Simulation summary

TASK gives a near-interfacial silicon vacancy in a SiO2/Si0.75Ge0.25 heterostructure ((110) orientation, Si0.75Ge0.25 strained in plane to match silicon) (distance from interface 1 into the Si0.75Ge0.25: 2.9 Å) (remark: one site in one model; a metastable level in HSE06; the carrier is trapped on other atoms nearby; the same calculation in HSE06 missed its lab check) an ε(-1/-2) − E_VBM, Si0.75Ge0.25 of 0.47 eV.